When N3 Nb1 Ta1 Ti1 (C2/c) is calculated with DFT (r2SCAN), the V/N is 10.3 Å³/atom.
We ran DFT (PBEsol) on a nanosheet of Bi2 Ge1 Se2 Te2 (remark: doubtful) and found that its ionization potential is 5.21 eV.
When Hf3 S4 Se4 V1 (P-3m1) is calculated with PBE+D3(BJ), the V/N is 21.7 Å³/atom.
We ran DFT (PBEsol) on corundum vanadium trioxide (R-3c) (at 15 GPa) and found that its total density of states (TDOS) at EF is 0.308 states/eV per atom and its electron spin polarization in an energy window around EF is 1.22 %.
When FeS (Fm-3m) is calculated with HSEsol (remark: not the ground state), the magnetic moment is 2.00 μB/atom.
When As2 Cu3 I2 Ta1 (Cmm2) (-0.75% biaxial strain in the (010) plane) is calculated with PW91, the V/N is 25.5 Å³/atom.
We ran MACE-MPA-0+D3(BJ) (machine-learned potential) on K1 O6 Sn2 Y1 (I-42m) and found that its V/N is 13.0 Å³/atom.
When a nanosheet of ordered GaTe0.5Se0.5 is calculated with CHGNet 0.3.0+D3(BJ) (machine-learned potential) (remark: without LO-TO splitting), the highest Γ-point phonon frequency is 212 cm-1.
When Al1 La2 O6 Sc1 (I4/m) (+0.5% biaxial strain in the (100) plane) is calculated with PET-MAD-S 1.6 (machine-learned potential), the V/N is 12.0 Å³/atom.
We ran revPBE on Al1 Bi2 Fe1 O6 (Pmm2) (+2% biaxial strain in the (001) plane) (remark: not the ground state) and found that its magnetic moment is 0.50 μB/atom.
We ran DFT (PBEsol) on La1 Zn1 (Pm-3m) and found that its lattice parameter a is 3.687 Å, its volumetric mass density is 6.769 g/cc and its average nearest-neighbour interatomic distance is 3.193 Å. Measurements on it find a = 3.76 Å (B2).
We ran PBE+U on As1 Co1 Cu1 O4 (Cmcm) and found that its E_f is -1.33 eV atom⁻¹.